Crystal	Symmetry	Case	Functional	Remark	Result
cubic Ba₂YNbO₆ (BYNO)	Fm3̄m, #225	+1% [111] uniaxial strain, lateral dimensions fixed	MACE-MPA-0+D3(BJ) (machine-learned potential)	-	strain energy per atom 1.038 meV per atom; stress along the uniaxial loading direction (positive for tension) 2.133 GPa
CoAg	P21/m	-	PBEsol	without LO-TO splitting	highest phonon wavenumber at q = 0 (without LO–TO splitting) 249 cm⁻¹
monoclinic C₂F₄ (tetrafluoroethylene)	P2₁/c, #14	-	PBEsol+D3	-	computed minimum vertical band gap 4.775 eV
tetragonal HfAc₂N₂S₂	I4/mmm, #139	-	SevenNet-l3i5+D3(BJ) (machine-learned potential)	-	C44 39.26 GPa; ν (Hill average) 0.291; polycrystalline longitudinal sound velocity 5.044 km s⁻¹; polycrystalline shear wave velocity 2.738 km s⁻¹; elastic Debye temperature θD 339.2 K
monoclinic Al₂Ga₄P₃As₃	Pm, #6	under uniaxial strain of +2.4% in the [100] direction	GFN1-xTB (tight binding)	-	strain energy per atom 3.493 meV per atom; stress along the uniaxial loading direction (positive for tension) 2.103 GPa
triclinic PSnF₇	P1̄, #2	-	optPBE-vdW	-	E_f -2.59 eV atom⁻¹
trigonal AgScSe₂	P3̄m1, #164	biaxial ε∥ = +2.25%, (101̄0) plane	AM05	-	directionally averaged hole effective mass (harmonic mean) 0.257 m_0; strain energy per atom 7.012 meV per atom; mean in-plane stress σ∥ (positive = tensile) 2.288 GPa
Ag3Ni3Al	R3m	-	vdW-DF2	-	net magnetization 0.03 μB/atom
monoclinic Sn₂Mg₅	C2/m, #12	-	GAM	-	E_f -0.04 eV atom⁻¹
cubic Ag₇Ir	Fm3̄m, #225	-	SevenNet-l3i5 (machine-learned potential)	-	atomic volume 17.7 A^3/atom
trigonal RhScBaO₆	P3̄1c, #163	biaxial ε∥ = -1%, (0001) plane	PBEsol	doubtful	atomic volume 15.2 A^3/atom
C4H5N2O3P	P21/c	at 2 GPa	HSE06+D3(BJ)	-	computed minimum vertical band gap 3.844 eV
Ti3Fe4Ga	P4/mmm	-	r2SCAN	-	optical reflectance for 589 nm light 55.69 %; index of refraction at 193 nm 1.066
tetragonal ZnAlCo₄Fe₂	P4/nmm, #129	-	PBEsol	-	E_f -0.21 eV atom⁻¹
Ru3Ir2Ni2	R-3m	+2% biaxial strain in the (10-10) plane	r2SCAN	-	unit-cell parameter a 2.651 Å; c-axis lattice parameter 45.45 Å; ρ 14.27 g/cm3; mean nearest-neighbor separation 2.626 Å; shortest Ni–neighbor distance in the first coordination shell 2.618 Å; distance from Ni to its farthest first-shell neighbor 2.715 Å
tetragonal GeH₈	I4̄m2, #119	P = 1 GPa	SevenNet-l3i5+D3(BJ) (machine-learned potential)	-	atomic volume 10.1 A^3/atom